the reaction Co(CO)3(NO)* → Co(CO)3* + NO* on Al/Co-terminated CoAl(110) precovered with 2.2 CH3CH(CH2)CH3 per nm² (0.91 nm² cell) was studied in harmonic transition-state theory on RPBE//rev-vdW-DF2 (remark: an adsorbed state may be short-lived; it may split as it lands; the layer rearranges into a higher form than its reference, and a lower one may exist; the barrier may be far too high, as the top wasn't joined to the reactant; no saddle, as the path falls straight to the products; may be too fast, as any rise to the separated fragments isn't counted), where its log10 of the forward rate constant in s⁻¹ (200 °C) equals 5.8, its log10 of the forward rate constant in s⁻¹ (300 °C) equals 6.9 and its log10 of the forward rate constant in s⁻¹ (400 °C) equals 7.7.

The recoil ejection of SiBr3 from the surface of initially bare Si(100), with buckled dimers (p(2×2)), then modified (added Br: 8.5 per nm²) (kick along the outward normal to the group SiBr3 as a whole, which has 1 Si-Si bond to the surface and whose Si lies 1.48 Å below the highest atom, 1.18 nm² cell at 0 K, one trajectory after a recoil of 2.623 eV) was studied in r2SCAN molecular dynamics (remark: may be off, as the trajectory didn't conserve energy well), where its greatest force pulling the SiBr3 back equals 1.86 eV/Å, its rise of the SiBr3 at the greatest force equals 1.26 Å, its angle of its flight from the normal (as the SiBr3 comes clear) equals 19 degrees, its kinetic energy of its lateral motion (as the SiBr3 comes clear) equals 0.01 eV, its kinetic energy of its rotation and vibration (as the SiBr3 comes clear) equals 0.02 eV and its kinetic energy of the slab (as the SiBr3 comes clear) equals 0.42 eV.

Sc on Al's site in α-Al2O3 (R-3c) (net spin 1 μB at charge +1 and 0 μB at charge 0) was studied in DD-r2SCAN (remark: such values missed their lab check), where its effective phonon energy (charge +1, along the +1/0 configuration coordinate) equals 54 meV, its relaxation energy (charge 0, from the geometry of charge +1) equals 1.89 eV, its Huang Rhys factor (charge 0, from the geometry of charge +1) equals 28, its effective phonon energy (charge 0, along the +1/0 configuration coordinate) equals 61 meV and its emission width at 0 K (electron capture at charge +1) equals 0.83 eV.

Within r2SCAN+rVV10, the band of the Zr-O stretch of OH bonded to Zr (one mode per cell) at the reacting site after the step O-HfCl3* + H2O → O-HfCl2(OH)* + HCl (earlier: HfCl4 binds at O-H and loses Cl as HCl) on hydroxylated m-ZrO₂(1̄11) surface at a bridging OH coverage of 4.5 nm⁻² (1.3 nm² cell) (remark: the product may have lower forms; less sure, as it couples to atoms that were held) is found to have a share of the named motion in the band of 68 %.

Ti on the Hf site (TiHf) in hafnon (HfSiO₄) (net spin 1 μB at charge +1 and 0 μB at charge 0) was studied in HSE06 (remark: such energies were too low in their lab check), where its vertical emission energy if radiative (electron capture at charge +1) equals 5.57 eV and its vertical photoionization energy (hole release from charge +1) equals 1.68 eV.

Within HSE06-D3(BJ), the band of the antisymmetric Si-C stretch of CH3 bonded to Si (mixed with the motion of the slab's own bonds; rock of CH3 bonded to Si; 2 modes per cell) at the reacting site before the step O-SiMe3* + SiCl4 → O-SiCl3* + SiMe3Cl (earlier: SiMe3(NMe2) binds at O-H and loses NMe2 as HNMe2) on low-cristobalite SiO₂(101) (single-silanol coverage: 4.9 nm⁻²) (1.6 nm² cell) (remark: such values missed their lab check in r2SCAN+rVV10; less sure, as it couples to atoms that were held) is found to have a harmonic wavenumber (intensity-weighted mean) of 696 cm-1.

C on O's site next to Fe on Ga's site in β-Ga2O3 (C2/m) (charge +3, spin 2, on the Ga site with 6 O at a mean 2.00 Å and the O site with 3 Ga at a mean 1.87 Å, about Cs symmetry, nucleus: O with 1 C at 1.29 Å and 1 Ga at 1.96 Å, 2.71 Å from the atom with the most spin, mean of 2 alike) was studied in DD-PBE0 on HSE06 geometries, where its isotropic ¹⁷O hyperfine coupling a equals -2.78 MHz, its axial ¹⁷O hyperfine coupling b (A∥ = a + 2b) equals -1.28 MHz and its net spin on the atom (in its Voronoi cell) equals 0.022 electrons.

an Al dangling bond (backed by three N) with added H near the interface of Si3N4 on the polar faces of Al0.25Ga0.75N (0.7 Å into the Al0.25Ga0.75N from interface 1, the metal face, (0001), of Al0.25Ga0.75N against Si3N4) was studied in HISS (remark: one site in one model; a lower structure may be missing; not checked against measurements), where its binding energy (positive if bound) relative to a free H atom (Fermi level at mid-gap of Al0.25Ga0.75N) equals 2.34 eV and its binding energy (positive if bound) relative to a free H atom (Fermi level at the CBM of Al0.25Ga0.75N) equals 3.73 eV.

Within r2SCAN on HSE06 geometries, C on B's site next to C on N's site in BN (F-43m) (charge +1, spin 1/2, about Cs symmetry, nucleus: N with 4 B at 1.55 to 1.59 Å, 2.52 Å from the atom with the most spin, mean of 2 alike) is found to have a quadrupole coupling eQVzz/h of ¹⁴N of 0.33 MHz and a net spin on the atom (in its Voronoi cell) of 0.052 electrons.

A loss peak (mostly the scissor of NH2 bonded to Si) in the infrared difference spectrum (after less before, reacting groups only, field normal to the surface, 20 cm-1 line width) of the step N-H* + N-Hf(NH2)3* → (N)2Hf(NH2)2* + NH3 (earlier: HfCl4 binds at N-H and loses Cl as HCl, then NH3 replaces the grafted group's Cl with NH2, releasing HCl (three times)) on β-Si3N4(0001) with 6.0 NH2 and 6.0 NH per nm² (1.5 nm² cell) was studied in r2SCAN+rVV10 (remark: such values missed their lab check in r2SCAN+rVV10; the product may have lower forms), where its harmonic wavenumber equals 1576 cm-1.

Within r²SCAN, Mo at the Σ7 (321)[-111] symmetric tilt grain boundary in fcc Ir (substituting for Ir 0.5 Å from the boundary plane, one solute atom per 0.83 nm²) (remark: this method missed its lab check) is found to have a segregation energy from a substitutional site in bulk Ir (negative if bound) of 0.44 eV.

Within harmonic transition-state theory on optB88-vdW//rev-vdW-DF2, the reaction AlH3(N(CH3)3)* → AlH3* + N(CH3)3* on Al/Ni-terminated NiAl(110) precovered with 3.0 Me-amd per nm² (1.64 nm² cell, Me-amd: N,N'-dimethylacetamidinate) (remark: the same calculation in rev-vdW-DF2 missed its lab check on clean surfaces' barriers; getting through the layer probably has a higher barrier; may be too fast, as any rise to the separated fragments isn't counted) is found to have a log10 of the forward rate constant in s⁻¹ (200 °C) of 0.6, a log10 of the forward rate constant in s⁻¹ (300 °C) of 2.3, a log10 of the forward rate constant in s⁻¹ (400 °C) of 3.5 and a log10 of the reaction probability per collision from the gas (300 °C, if the layer doesn't block it) of -8.9.